First-principles data

a 5-atom Ta cluster on bare β-Mo2N(001), lowest heaped or upright form
functional: DFT-PBEsol
minimum intra-cluster Ta-Ta bond length: 2.56 Å
min. distance to a surface nitrogen atom: 2.00 Å
overall charge state of the cluster from Bader charge analysis: 1.45 e
net Hirshfeld spin moment of the cluster: 0.0 Bohr magnetons
binding energy of the cluster to the surface, relative to the free cluster in the same frozen geometry (positive if bound): 18.56 eV

Ta_3 cluster on α-cristobalite SiO2(101) with 4.9 single silanols per nm², minimum-energy surface-parallel geometry
functional: r2SCAN+rVV10
remark: may include a change of the surface itself
minimum intra-cluster Ta-Ta bond length: 2.39 Å
min. distance to a surface oxygen atom: 2.14 Å
overall charge state of the cluster from Bader charge analysis: 1.14 e
net Hirshfeld spin moment of the cluster: 2.8 Bohr magnetons
binding energy of the cluster to the surface, relative to the free cluster in the same frozen geometry (positive if bound): 3.15 eV

clean TaC(100) surface with an adsorbed Ta_6 cluster, most favorable stacked or standing-up configuration
functional: r2SCAN+rVV10
minimum intra-cluster Ta-Ta bond length: 2.50 Å
min. distance to a surface carbon atom: 2.00 Å
overall charge state of the cluster from Bader charge analysis: 1.77 e
net Hirshfeld spin moment of the cluster: 1.3 Bohr magnetons
binding energy of the cluster to the surface, relative to the free cluster in the same frozen geometry (positive if bound): 22.62 eV

a 2-atom Ta cluster on monolayer 1T-HfS2, lowest heaped or upright form
functional: r2SCAN+rVV10
minimum intra-cluster Ta-Ta bond length: 2.37 Å
min. distance to a surface sulfur atom: 2.39 Å
overall charge state of the cluster from Bader charge analysis: 1.11 e
net Hirshfeld spin moment of the cluster: 1.9 Bohr magnetons
binding energy of the cluster to the surface, relative to the free cluster in the same frozen geometry (positive if bound): 4.38 eV